Formula, Symmetry, Case, Functional, Remark, Density of states within about 0.2 eV of the Fermi level [states/eV per atom]
Ta2W2Mo, Fmm2, "(010) surface, 6.8 Å film", PBEsol, doubtful, 0.958